Computed values

crystal & system & theory & remark & result \\
\hline
gaseous Mg(NH2)(OiPr) & name: amido(isopropoxo)magnesium & G0W0@ωB97X-D3(BJ)//ωB97X-D3(BJ) & - & BE of occupied level 1 (levels counted from the highest, degeneracies grouped) 9.0 eV \\
aluminum nitride & Be–vacancy defect pair (BeAl–VN), net magnetization 1 μB (q = +1), 0 μB (q = 0) & HSE06 & - & generalized coordinate change ΔQ, charge states +1/0 2.34 amu^½ Å; largest atomic displacement between the +1 and 0 charge states 0.33 Å \\
LiF(100) & ligand transfer F* + Si(CH3)4 → CH3* + SiF(CH3)3, which hands CH3 to a top Li atom (originally bonded to 5 F), 1.18 nm² surface cell & ωB97M-V//r2SCAN+rVV10 & r2SCAN+rVV10 missed its lab check on barriers; a lower path may exist; includes a rearrangement after desorption & overall energy barrier, desorption included (largest energy rise from any state to any later state) 2.93 eV \\
amorphous Ga-Zn-O with Ga:Zn = 1:5 & Zn atom (bonded to 4 O at 1.94 to 2.03 Å) (the lower in coupling of 2 such), pristine, quenched model 7 & r2SCAN & such values missed their lab check; a learned potential made the glass & electric quadrupole interaction constant C_Q(⁶⁷Zn) 16.0 MHz; asymmetry η_Q of the quadrupole coupling tensor 0.20 \\
bare α-Al2O3(0001) & reaction GaEt3 → GaEt2* + Et* (dissociative adsorption), 1.37 nm² supercell & r2SCAN+rVV10 & charges from the smooth valence density & total Bader charge of the incoming gas-phase atoms with the products adsorbed -0.11 e \\
rutile titanium dioxide & Ru at the Ti position (RuTi), charge 0, spin 1, about D2h symmetry, nucleus: O with 3 Ti at 1.95 to 1.98 Å, 4.08 Å from the atom with the most spin, mean of 8 alike & HSE06 & - & ¹⁷O HFC principal value A_ii (lowest in magnitude) 0.04 MHz; ¹⁷O principal hyperfine coupling constant (middle by magnitude) 0.06 MHz; largest-magnitude principal value of the ¹⁷O hyperfine tensor -0.86 MHz; core spin-polarisation contribution to A_iso(¹⁷O) 0.14 MHz \\
clean (100) surface of TiN & Cl atom (bonded to Si, and to Ti of the surface; one of 2 alike) of intact adsorbed SiMe2Cl2, coverage = 0.86/nm2 & r2SCAN ΔSCF on r2SCAN+rVV10 geometries & its lab check passed, but had no case like this; partly dissociated, with a bond stretched by over 18%; at best metastable, as a reacted form is lower & Cl 2p3/2 binding energy (referenced to the Fermi level, calibrated to one measured line) 199.32 eV \\
an extra N atom in amorphous W2C & mean over cells, without zero-point energy & RPBE on rescaled r2SCAN geometries & not checked against measurements; a most stable site has a host atom moved to another place, and a lower one may have been missed; the chain of hops may not join up in DFT; for H in metallic glasses such barriers are mostly above the measured ones; a learned potential made the glass & E_a for diffusion 2.53 eV \\
SiCH3 adsorbed on Si/Ti-terminated Ti5Si3(0001) & - & optB88-vdW//rev-vdW-DF2 & the same calculation in rev-vdW-DF2 missed its lab check; the program warned about an electronic state & formation energy taking CH₄(g), SiH₄(g) and H₂(g) as reference states -0.54 eV \\
surface reaction SiH₃CH₃_ad → SiH₂CH₃_ad + H_ad on Si-terminated TaSi₂(101̄2) in the presence of 7.9 coadsorbed Br per nm² & surface cell area 1.53 nm² & optB88-vdW//rev-vdW-DF2 & the same calculation in rev-vdW-DF2 missed its lab check on clean surfaces' barriers; the surface itself rearranges; an adsorbed state may be short-lived; the layer has a lower arrangement that the search missed; the layer rearranges into a higher form than its reference, and a lower one may exist; may include a further rebuilding of the surface; only an estimate, as no saddle converged & intrinsic activation energy of the surface step, from the adsorbed reactant 1.31 eV \\
amorphous Ga-Zn-O with Ga:Zn = 1:1 & Ga atom (bonded to 4 O; 2.96 Å from the defect) at an O vacancy holding one H (charge +1; as H on metal; the missing O was bonded to 1 Ga and 3 Zn; nearest metals Zn at 2.0 Å, Zn at 2.0 Å, Ga at 2.1 Å, Zn at 2.1 Å and Ga at 3.2 Å) & HSE06 on r2SCAN geometries & such values missed their lab check; a learned potential made the glass; the sign means little, as η is near 1 & C_Q (e²qQ/h) of ⁷¹Ga 5.2 MHz \\
near-interface Ga dangling bond (N3 backbonds) + NH₂, SiO₂ on polar GaN & 0.7 Å from the SiO₂/Ga-face GaN(0001) interface (interface 1), on the GaN side & HISS & one site in one model; a lower structure may be missing; the passivant also bonds to other atoms; its depth differs with its charge; the same calculation in HSE06 missed its lab check & trap energy E_T − E_V for the +2/0 transition, with respect to the GaN valence band 1.09 eV \\